a tetragonal Zr2MoCu(110) slab in P4/mmm, no. 123 (film thickness 7.1 Å) was studied in GGA-PBEsol, where its surface energy equals 2.0 J/m2. tetragonal Mn2CrCGe in I4/mcm, no. 140 was studied in GGA-PBEsol (remark: doubtful), where its lattice constant a equals 5.191 Å, its lattice constant c equals 7.965 Å, its density equals 7.629 g/cm³, its mean distance to the nearest neighbour equals 2.019 Å and its shortest distance between two atoms equals 1.904 Å. Within r²SCAN, hexagonal Mn3Fe3Ge2 in P-6m2, no. 187 is found to have a lattice constant a of 5.332 Å and a lattice constant c of 4.265 Å. Within GGA-PBEsol, tellurium-site selenium (4-fold site) in tetragonal Pt4AgTe8 in I-4m2, no. 119 (substituted fraction x = 1/16) is found to have a substitution energy of 0.0 eV. A (110) film of RhPt2Ni2Al5 (about 8 Å thick (on the ordered crystal's own axes), with Ir for the outermost Pt) was studied in r²SCAN, where its density of states within about 0.2 eV of the Fermi level equals 0.431 states/eV per atom. ScAlTe3 in R-3 was studied in optB88-vdW (remark: doubtful: it includes the strain energy of another functional's geometry), where its energy of mixing from Sc2Te3 and Al2Te3 in the R-3 structure equals 34.20 meV/atom. Within r²SCAN, a tetragonal Rh2WO6(001) slab in P4_2/mnm, no. 136 (film thickness 18.0 Å) is found to have a surface energy of 1.6 J/m2. An ultrathin sheet of monoclinic W2Mo3S2Se8 in Cm, no. 8 (2-layer slab) was studied in rVV10, where its hole mass (harmonic mean over directions) equals 1.204 m_e. Within PET-OMat-S (machine-learned potential), niobium-site zinc in CrB-type NbB (substituted fraction x = 1/14) is found to have a substitution energy of 3.0 eV. Within HSE, an orthorhombic SrIrIn2Ga2(001) slab in Pmma, no. 51 (film thickness 14.5 Å) is found to have a calculated band gap of 0.0 eV. trigonal NbWMoS6 in P3m1, no. 156 was studied in GFN1-xTB (tight binding) (remark: doubtful: it relaxed to a cell whose proportions differ from the given one's by over 8%), where its density of states within about 0.4 eV of the Fermi level equals 0.337 states/eV per atom. Within HSEsol, a neutral missing cadmium atom in a sheet of CdMn2Br6 (calculated in a cell of 36 atoms) is found to have an ionization potential of 7.0 eV.